PBEsol run on monoclinic CuMg2Si4Sr2Zn3 (Cm, No. 8) finished: ΔH_f = -0.29 eV/atom
rev-vdW-DF2 run on monoclinic Ga2SSb2Se4Te (Cm, No. 8) finished: ΔH_f = -0.32 eV/atom